We ran HISS on a C dangling bond (backed by three C, a C on a Si site of the top layer) with added F near the interface of SiO2 on the polar faces of 4H-SiC (model 4) (1.1 Å into the 4H-SiC from interface 1, the Si face, (0001), of 4H-SiC against SiO2) (remark: one site in one model; shallow levels aren't counted; a lower structure may be missing) and found that its stable charge state across the 4H-SiC band gap is 0.00 e.